DFT (LDA) predicts that Cl [Fmmm] (at 2 GPa) has a theoretical energy band gap of 0.0 eV.
HSE06@PBE gives high quartz (SiO2) a theoretical energy band gap of 7.3 eV. Experiment gives SiO2 (amorphous, fused silica) a band gap of 9.0 eV (298 K).